Pt2BaK2 (Ibam) was studied in DFT (PBE), where its cell volume per atom equals 40 Å3/atom.